Ba2Au4In2Al [I4/mmm]; r²SCAN; unscreened Drude plasma energy 5.20 eV; smallest eigenvalue of the unscreened plasma frequency tensor 5.14 eV; ħω of the lowest plasmon 10.33 eV; plasmonic figure of merit −ε′/ε″ at 633 nm 0.82; total solar absorptance of an opaque surface 34 %; T_vis of a 10 nm film 39 %
LaRh4In6 intermetallic [#121]; r²SCAN; unscreened Drude plasma energy 2.66 eV; smallest eigenvalue of the unscreened plasma frequency tensor 2.23 eV; ħω of the lowest plasmon 11.61 eV; plasmonic figure of merit −ε′/ε″ at 633 nm 0.19; total solar absorptance of an opaque surface 43 %; T_vis of a 10 nm film 29 %
ZrCu intermetallic [#221]; r²SCAN; unscreened Drude plasma energy 4.61 eV; ħω of the lowest plasmon 13.94 eV; plasmonic figure of merit −ε′/ε″ at 633 nm 0.20; total solar absorptance of an opaque surface 42 %; T_vis of a 10 nm film 33 %; average interband dielectric loss factor ε″ over the 800–2500 nm band 37
In2Ga4Bi intermetallic [#10]; r²SCAN; unscreened Drude plasma energy 8.24 eV; smallest eigenvalue of the unscreened plasma frequency tensor 5.85 eV; ħω of the lowest plasmon 12.68 eV; plasmonic figure of merit −ε′/ε″ at 633 nm 1.6; total solar absorptance of an opaque surface 13 %; T_vis of a 10 nm film 11 %
Pd3Pt4In intermetallic [#139]; r²SCAN; unscreened Drude plasma energy 4.75 eV; smallest eigenvalue of the unscreened plasma frequency tensor 3.32 eV; ħω of the lowest plasmon 23.92 eV; plasmonic figure of merit −ε′/ε″ at 633 nm 0.72; total solar absorptance of an opaque surface 28 %; T_vis of a 10 nm film 20 %
Y2Rh2Cu15 [R-3m]; r²SCAN; unscreened Drude plasma energy 3.69 eV; smallest eigenvalue of the unscreened plasma frequency tensor 3.53 eV; ħω of the lowest plasmon 11.58 eV; plasmonic figure of merit −ε′/ε″ at 633 nm 0.58; total solar absorptance of an opaque surface 31 %; T_vis of a 10 nm film 23 %
NbPt8 intermetallic [#139]; r²SCAN; unscreened Drude plasma energy 5.74 eV; smallest eigenvalue of the unscreened plasma frequency tensor 5.64 eV; plasmonic figure of merit −ε′/ε″ at 633 nm 0.19; total solar absorptance of an opaque surface 31 %; T_vis of a 10 nm film 12 %; spectral extent of optical hyperbolicity 0.00 eV
yttrium iridium copper silicide Y3Ir2Cu2Si4 [#71]; r²SCAN; unscreened Drude plasma energy 3.92 eV; smallest eigenvalue of the unscreened plasma frequency tensor 3.79 eV; ħω of the lowest plasmon 17.34 eV; total solar absorptance of an opaque surface 50 %; T_vis of a 10 nm film 35 %; spectral extent of optical hyperbolicity 0.00 eV
BaSrAgIn intermetallic [#38]; r²SCAN; unscreened Drude plasma energy 3.22 eV; smallest eigenvalue of the unscreened plasma frequency tensor 2.26 eV; ħω of the lowest plasmon 8.42 eV; plasmonic figure of merit −ε′/ε″ at 633 nm 0.42; total solar absorptance of an opaque surface 43 %; T_vis of a 10 nm film 47 %
LaSc2MgAu4 intermetallic [#166]; r²SCAN; unscreened Drude plasma energy 3.22 eV; smallest eigenvalue of the unscreened plasma frequency tensor 3.08 eV; ħω of the lowest plasmon 10.42 eV; plasmonic figure of merit −ε′/ε″ at 633 nm 1.1; total solar absorptance of an opaque surface 35 %; T_vis of a 10 nm film 43 %
TaPd5 intermetallic [#65]; r²SCAN; unscreened Drude plasma energy 3.90 eV; smallest eigenvalue of the unscreened plasma frequency tensor 3.00 eV; ħω of the lowest plasmon 9.12 eV; total solar absorptance of an opaque surface 40 %; T_vis of a 10 nm film 13 %; spectral extent of optical hyperbolicity 0.00 eV
La2MgIn8 intermetallic [#123]; r²SCAN; unscreened Drude plasma energy 4.86 eV; smallest eigenvalue of the unscreened plasma frequency tensor 4.72 eV; ħω of the lowest plasmon 11.75 eV; plasmonic figure of merit −ε′/ε″ at 633 nm 0.91; total solar absorptance of an opaque surface 26 %; T_vis of a 10 nm film 23 %